{"compound": "H interstitial near the interface between Al2O3 and In-terminated InAs(001)", "system": "1.0 Å into the InAs from interface 2, the lower cation-terminated (001) face of InAs against Al2O3, bonded to 1 O at charge +1, bonded to 1 In at charge -1", "method": "HISS", "remark": "one site in one model; one charge is only metastable; not converged with the cell's size; its depth differs with its charge; the same calculation in HSE06 missed its lab check", "(+1/-1) charge transition level above the VBM of InAs [eV]": 1.60}